First-principles data

The reaction As-As + HF → As-F + H-As of one molecule with one As-As bond in amorphous As2Se3 (at one 2.51 Å bond picked as typical, with the attacked As bonded to 2 Se and 1 As, and the leaving As to 2 Se and 1 As at angles of 94° and 101° to the bond) was studied in r²SCAN+rVV10 (remark: barely checked against measurements; a learned potential made the glass; probably about 0.2 eV too low, to judge by coupled cluster on molecules; the highest of 3 saddles; a higher saddle may lie on the way), where its reaction barrier measured from the free molecule and the empty glass equals 1.48 eV and its ETS − E(lowest state of the molecule beside the bond) equals 1.78 eV. The reaction Ge-O + NH3 → Ge-NH2 + H-O of one molecule with one Ge-O bond in GeO2 (amorphous) (lowest found in a search over such bonds) was studied in PBE0-D3(BJ) on r²SCAN+rVV10 geometries (remark: barely checked against measurements; a learned potential made the glass; probably about 0.2 eV too low, to judge by coupled cluster on molecules; not counting bonds whose product is barely a minimum), where its reaction barrier measured from the free molecule and the empty glass equals 0.01 eV. Within r²SCAN on r²SCAN+rVV10 geometries, the reaction Al-O + CH3OH → Al-OCH3 + H-O of one molecule with one Al-O bond in LaAlO3 (amorphous) (mean over 2 typical bonds) (remark: barely checked against measurements; a learned potential made the glass; probably about 0.2 eV too low, to judge by coupled cluster on molecules; the search is unsure in glasses with a metal; many such bonds gave no path; the molecule may have easier ways to react; at some sites the attacked bond doesn't fully break; at some sites a higher saddle may lie on the way) is found to have a reaction barrier measured from the free molecule and the empty glass of 3.45 eV. Within r²SCAN+rVV10, the etch step (*Si)2(*SiCl)SiCl + Cl(g) → (*Si)(*SiCl)SiCl2 + *Si• (Cl• breaking the Si-Si back bond; biaxially strained by -2%) on Si(100)-(2×1) passivated with one Cl per dimer atom (two per dimer) (1.14 nm² cell) (remark: this method missed its lab check on barriers; a barrierless path may exist; a lower path may exist; semilocal DFT tends to lower or remove radicals' barriers; the saddle may be that of another motion; without the halogen atom's spin-orbit coupling) is found to have a transition-state energy vs. reactants at infinite separation of -0.08 eV. The reaction Si-CH3 + HBr → Si-Br + CH4 of one molecule with one Si-CH3 bond in organosilica glass (SiCOH) with Si:CH3 = 3:1 (model composition Si30C10O55H30) (at one 1.83 Å bond picked as typical, with the attacked Si bonded to 3 O and 1 C, and the leaving C to 3 H and 1 Si at angles of 109°, 111° and 112° to the bond) was studied in rev-vdW-DF2 on r²SCAN+rVV10 geometries (remark: barely checked against measurements; the glass is a bond-switching model; probably about 0.2 eV too low, to judge by coupled cluster on molecules), where its reaction barrier measured from the free molecule and the empty glass equals 1.71 eV and its ETS − E(lowest state of the molecule beside the bond) equals 1.90 eV. Within r²SCAN+rVV10, the reaction N-Al(NH2)(OiPr)* + NH3 → N-Al(NH2)2* + iPrOH (co-reactant's ligand exchange; following N-H* + AlMe2(OiPr) → N-AlMe(OiPr)* + CH4 and then N-AlMe(OiPr)* + NH3 → N-Al(NH2)(OiPr)* + CH4; the grafted Al is bonded to one N and two NH2 of the surface) on NH2/NH-terminated β-Si3N4(0001) (6.0 and 6.0 nm⁻², respectively) (1.50 nm² cell) (remark: this method missed its lab check on barriers) is found to have a relative energy of the TS (separated reactants = 0) of 1.09 eV and a reverse activation energy relative to the adsorbed products of 0.85 eV. The reaction S-S + NH3 → S-NH2 + H-S of one molecule with one S-S bond in GeS2 (amorphous) (mean over 3 typical bonds) was studied in PBE0-D3(BJ) on r²SCAN+rVV10 geometries (remark: barely checked against measurements; a learned potential made the glass; probably about 0.2 eV too low, to judge by coupled cluster on molecules; many such bonds gave no path; at some sites it includes a lasting rearrangement of the glass), where its reaction barrier measured from the free molecule and the empty glass equals 1.85 eV. The reaction Si-N + CH3OH → Si-OCH3 + H-N of one molecule with one Si-N bond in amorphous SiOCN with 11 at.% H (Si40O40N18C10H14 model) (at one 1.74 Å bond picked as typical, with the attacked Si bonded to 2 O and 2 N, and the leaving N to 3 Si at angles of 107° and 124° to the bond) was studied in r²SCAN+rVV10 (remark: barely checked against measurements; the glass is a bond-switching model; probably about 0.2 eV too low, to judge by coupled cluster on molecules), where its reaction barrier measured from the free molecule and the empty glass equals 1.73 eV and its ETS − E(lowest state of the molecule beside the bond) equals 2.51 eV. The reaction Si-O + H2S → Si-SH + H-O of one molecule with one Si-O bond in amorphous SiO2 network averaging 1/6 OH group per Si atom (model stoichiometry Si36O75H6) (at one 1.61 Å bond picked for a low transition state, with the attacked Si bonded to 4 O, and the leaving O to 2 Si at an angle of 140° to the bond) was studied in r²SCAN+rVV10 (remark: barely checked against measurements; the glass is a bond-switching model; probably about 0.2 eV too low, to judge by coupled cluster on molecules; the highest of 2 saddles), where its reaction barrier measured from the free molecule and the empty glass equals 1.08 eV and its ETS − E(lowest state of the molecule beside the bond) equals 1.58 eV. Within r²SCAN+rVV10, the reaction Ge-Ge + NH3 → Ge-NH2 + H-Ge of one molecule with one Ge-Ge bond in amorphous GeSe (at one 2.5 Å bond picked for a low transition state and for a low product, with the attacked Ge bonded to 3 Se and 1 Ge, and the leaving Ge to 4 Ge at angles of 82°, 107° and 112° to the bond) (remark: barely checked against measurements; a learned potential made the glass; probably about 0.2 eV too low, to judge by coupled cluster on molecules) is found to have a reaction barrier measured from the free molecule and the empty glass of 1.02 eV and an ETS − E(lowest state of the molecule beside the bond) of 1.11 eV. Within rev-vdW-DF2//r²SCAN+rVV10, the reaction O-H* + MoCl5 → O-MoCl4* + HCl (first ligand exchange) on hydroxylated monoclinic HfO2(-111), with 2.3 terminal OH and 2.3 bridging OH per nm² (1.31 nm² cell) (remark: r2SCAN+rVV10 missed its lab check on barriers; a higher saddle may lie on the way; a lower path may exist) is found to have a saddle-point energy relative to the separated reactants of -1.32 eV and a reverse activation energy from the adsorbed products of 1.11 eV. The etch step (*O)SiF3 + HCl(g) + NH3(g) → *OH + NH3(g) + SiClF3(g) (HCl breaking the last Si-O back bond, with NH3 as the proton's relay; once the site has reacted with 1 HF) on hydroxylated (0001) surface of α-quartz SiO2 with 9.7 geminal Si-OH groups per nm² (1.44 nm² cell) was studied in HSE06-D3(BJ)//r²SCAN+rVV10 with a ωB97M-V cluster correction (remark: r2SCAN+rVV10 missed its lab check on barriers; a barrierless path may exist; a higher saddle may lie on the way; the saddle covers only a later part of the step), where its relative TS energy (separated reactants = 0) equals 0.33 eV. The reaction Y-O + NH3 → Y-NH2 + H-O of one molecule with one Y-O bond in amorphous Y2Si2O7 (at one 2.37 Å bond picked as typical, with the attacked Y bonded to 7 O, and the leaving O to 1 Si and 2 Y at angles of 87° and 129° to the bond) was studied in rev-vdW-DF2 on r²SCAN+rVV10 geometries (remark: barely checked against measurements; a learned potential made the glass; other bonds change too; probably about 0.2 eV too low, to judge by coupled cluster on molecules; the search is unsure in glasses with a metal; the attacked bond doesn't fully break), where its reaction barrier measured from the free molecule and the empty glass equals 2.68 eV and its ETS − E(lowest state of the molecule beside the bond) equals 0.81 eV. The reaction Ge-Se + NH3 → Ge-NH2 + H-Se of one molecule with one Ge-Se bond in GeSe2 (amorphous) (at one 2.4 Å bond picked for a low transition state, with the attacked Ge bonded to 4 Se, and the leaving Se to 2 Ge at an angle of 79° to the bond) was studied in r²SCAN+rVV10 (remark: barely checked against measurements; a learned potential made the glass; probably about 0.2 eV too low, to judge by coupled cluster on molecules; a higher saddle may lie on the way), where its reaction barrier measured from the free molecule and the empty glass equals 0.27 eV and its ETS − E(lowest state of the molecule beside the bond) equals 0.80 eV. Within HSE06-D3(BJ)//r²SCAN+rVV10, the etch step (*Ge)GeF3 + Br(g) → *Ge• + GeBrF3(g) (Br• breaking the last Ge-Ge back bond; once the site has reacted with 2 F2) on Ge(100)-(2×1), with one F on each dimer atom (1.28 nm² cell) (remark: this method missed its lab check on barriers; a barrierless path may exist; any barrier to the etchant's arrival is left out; its electronic state is in doubt; semilocal DFT tends to lower or remove radicals' barriers; the saddle covers only a later part of the step; without the halogen atom's spin-orbit coupling) is found to have a transition-state energy vs. reactants at infinite separation of -1.21 eV. Within PBE0-D3(BJ) on r²SCAN+rVV10 geometries, the reaction Si-H + HBr → Si-Br + H2 of one molecule with one Si-H bond in hydrogenated a-SiC containing 42 atom % H (Si40C44H60 supercell) (lowest found in a search over such bonds) (remark: barely checked against measurements; the glass is a bond-switching model; probably about 0.2 eV too low, to judge by coupled cluster on molecules) is found to have a reaction barrier measured from the free molecule and the empty glass of 0.40 eV.